Computed values

| compound | space group | system | method | result |
|---|---|---|---|---|
| Hf2SnS5Se | Cm | two-dimensional structure, 1 layer | HISS | CBM depth below vacuum 5.34 eV |
| Ti2Ni | Fd-3m | In_Ti center (6-fold site), 1 in 16 | PBEsol | density of states within about 0.4 eV of the Fermi energy 1.387 states/eV per atom |